Calculated properties

Within DFT (r2SCAN), TiN [Fm-3m] (under a constant hydrostatic pressure of 8 GPa, in tension along [111], other stresses relaxed, stress and strain counted from the hydrostatic state) is found to have a lowest phonon frequency at 15% tensile strain (small-supercell wavevectors, translational modes excluded, negative if imaginary) of 2.25 THz and a lowest phonon frequency at 17.5% tensile strain (small-supercell wavevectors, translational modes excluded, negative if imaginary) of -0.33 THz.
zirconium boride [No. 191] (AlB2-type, (11-22)[11-2-3] shear, other stress components relaxed) was studied in DFT (r2SCAN) (remark: past the first instability in r2SCAN), where its lowest phonon frequency on a small supercell's q-grid at shear strain γ = 21% (zone-center acoustic modes omitted, negative for an unstable mode) equals 1.89 THz and its lowest phonon frequency on a small supercell's q-grid at shear strain γ = 31.5% (zone-center acoustic modes omitted, negative for an unstable mode) equals -8.86 THz.
iridium [No. 225] ((111)[11-2] shear superimposed on a constant hydrostatic tensile stress of 2 GPa, other stress components relaxed, stress and strain relative to the hydrostatic state) was studied in DFT (r2SCAN), where its lowest phonon frequency on a small supercell's q-grid at shear strain γ = 7% (zone-center acoustic modes omitted, negative for an unstable mode) equals 2.23 THz and its lowest phonon frequency on a small supercell's q-grid at shear strain γ = 10.5% (zone-center acoustic modes omitted, negative for an unstable mode) equals 0.81 THz.
Within DFT (r2SCAN), gold dialuminide [No. 225] (cubic fluorite phase, [111] tensile loading, zero lateral and shear stresses) is found to have a lowest phonon frequency at 20% tensile strain (small-supercell wavevectors, translational modes excluded, negative if imaginary) of 0.91 THz.
wolfram [No. 229] (compressed along the [110] axis, cell otherwise free to relax) was studied in DFT (r2SCAN), where its lowest normal-mode frequency of a small supercell at 10% compression strain (center-of-mass translations omitted, negative for an unstable mode) equals 3.05 THz.
gallium monoarsenide [No. 216] (uniaxial deformation normal to the (100) planes, Poisson effect suppressed) was studied in DFT (r2SCAN), where its lowest phonon frequency at 27% tensile strain (small-supercell wavevectors, translational modes excluded, negative if imaginary) equals 1.85 THz.
Within DFT (r2SCAN), lithium metaniobate [No. 161] (structure type LiNbO3, uniaxial strain ⊥ (11-20), laterally clamped) is found to have a lowest phonon frequency at 7.5% tensile strain (small-supercell wavevectors, translational modes excluded, negative if imaginary) of 2.94 THz.
WSi2 [I4/mmm] (C11b structure, under a constant hydrostatic pressure of 4 GPa, in tension along [001], other stresses relaxed, stress and strain counted from the hydrostatic state) was studied in DFT (r2SCAN) (remark: past the first instability in r2SCAN), where its lowest phonon frequency at 10% tensile strain (small-supercell wavevectors, translational modes excluded, negative if imaginary) equals -1.09 THz and its lowest phonon frequency at 15% tensile strain (small-supercell wavevectors, translational modes excluded, negative if imaginary) equals -3.40 THz.